Calculated properties

wurtzite gallium(III) nitride, Tc atom occupying a Ga lattice site, charge +2, spin 1, about C3v symmetry, nucleus: Tc with 4 N at 1.90 to 1.92 Å, part of the defect and with the most spin
functional: DD-PBE0 on HSE06 geometries
atomic spin population (Voronoi partitioning): 1.415 electrons

Mn at the bcc Mo Σ13 (431)[-111] symmetric tilt boundary, solute swapped for a Mo atom 3.5 Å from the plane of the boundary, one per 1.01 nm² of boundary area
functional: r2SCAN meta-GGA
remark: this method missed its lab check
E_seg relative to a substitutional site in bulk Mo (negative if bound): 0.12 eV

substrate-free ZrO2 film with a thickness of 6 cation layers, cut parallel to the (111) plane of the polar Pca21 crystal, polar axis c, with 1 × (OH⁻ added on the positive face and H⁺ added on the negative face), doped with 1 Al for Zr and 1 interstitial H per 46 Å² cell, dopants in the outermost cation layer at the polarization's negative face
functional: LDA on r2SCAN+rVV10 geometries
remark: the same calculation in r2SCAN+rVV10 missed its lab check; includes a lasting rearrangement of the host
Al segregation energy ΔE_seg (mid-film reference, negative when energetically preferred): -1.360 eV per Al

fluorinated (-111) surface of monoclinic ZrO2 with 18.0 F atoms per nm², ligand transfer F* + TiCl4 → Cl* + TiFCl3, which hands Cl to a top Zr atom (originally bonded to 5 F and 3 O; already with 2 Cl in place of as many F), 1.33 nm² supercell
functional: r2SCAN+rVV10
remark: other bonds change too; the ligand ends on another atom; the starting surface has a lower form; the surface is metastable, as it has a lower form
zero-point contribution to the reaction energy with reactants and products both at infinite separation: 0.00 eV

gaseous Ta(NMe2)4, name: tetrakis(dimethylamido)tantalum
functional: G0W0@ωB97X-D3(BJ)//ωB97X-D3(BJ)
remark: not checked against measurements
negative of the energy of occupied level 13 relative to vacuum, counted from the highest, degenerate levels grouped: 15.3 eV
negative of the energy of occupied level 14 relative to vacuum, counted from the highest, degenerate levels grouped: 15.9 eV
negative of the energy of occupied level 15 relative to vacuum, counted from the highest, degenerate levels grouped: 19.6 eV
negative of the energy of occupied level 16 relative to vacuum, counted from the highest, degenerate levels grouped: 22.5 eV
negative of the energy of occupied level 17 relative to vacuum, counted from the highest, degenerate levels grouped: 26.8 eV

AlP (F-43m) with S replacing 1.56% of the P atoms (3.8×10²⁰ cm⁻³), periodic dopants in charge state q = 0, undoped lattice parameters from r2SCAN, w/o SOC
functional: HSE06 on r2SCAN geometries
remark: this method missed its lab check
computed band-gap change ΔE_g for jellium electron doping of the pure host to the same carrier concentration: -0.024 eV
Drude effective mass of the pure host with as many conduction electrons on a homogeneous positive background: 0.371 m_0
unscreened free-carrier plasma energy of the undoped crystal with as many electrons and a uniform neutralising background: 1.19 eV

interstitial O near the interface of amorphous Al2O3 on β-Ga2O3(-201), 0.7 Å into the β-Ga2O3 from interface 1, bonded to 3 Ga at charge +1, bonded to 3 Ga at charge -2, Fermi level at the VBM of β-Ga2O3, against O2 molecules
functional: HISS
remark: one site in one model; the defect moves or rebonds away from this site; not checked against measurements
defect formation energy in charge state +1: -0.13 eV
defect formation energy in charge state 0: 1.70 eV

C on O's site near the interface of amorphous HfO2 on amorphous InGa3Zn2O8, 0.1 Å into the amorphous HfO2 from interface 1
functional: HISS
remark: one site in one model; a metastable level in HSE06; the same calculation in HSE06 missed its lab check
-1/-2 CTL referenced to the VBM of amorphous InGa3Zn2O8: 3.59 eV

fluorine-passivated Si(100)-2×1 surface with one fluorine atom on each dimer atom, etch step F2(g) → 2 F (together on the site's own Sn), with the surface's Si-Sn parted, and Si-F formed, and Sn-F parted (the first reaction of F2 near the Sn-Si dimer bond of (*Si)2(*SiF)SnF; Sn in place of the reacting Si atom), cell area 1.18 nm²
functional: r2SCAN+rVV10
change in surface-normal dipole per cell with products adsorbed vs. the pre-reaction surface (outward positive): -0.14 e Å

reactant adduct in the vapor-phase ligand-exchange step Rh(CH3)2Cl + Al(CH3)3 → Rh(CH3)3 + Al(CH3)2Cl, spin-zero state
functional: ωB97X-D3(BJ)
r(Al–Cl) for the bond made in the reaction: 2.35 Å
Al-Cl MBO (bond formed on reaction): 0.49

Si4O5N2/Si(001) interface, N atom (bonded to 3 Si at 1.72 to 1.77 Å; 3.8 Å from the defect's centre; 1.7 Å into the amorphous Si4O5N2 from the interface) at a Si dangling bond (backed by three Si, a model of the Pb1 centre) with added O (charge +1; 0.5 Å into the Si from the interface) in a stack
functional: HSE06 hybrid DFT
remark: one small model of the interface
IAO partial charge on N in the ground state: -1.12 e

clean (111) surface of rhodium, F atom (in F5W; bonded to W; F-W 1.85 Å; one of 2 alike) of the adsorbed product of the step WF6 → WF5* + F*, areal coverage of 1.01 per square nanometer
functional: PBEsol ΔSCF on r2SCAN+rVV10 geometries
remark: its lab check passed, but had no case like this; the product may have lower forms
binding energy of the F 1s photoemission line (zero at the Fermi level, calibrated using one measured line): 684.42 eV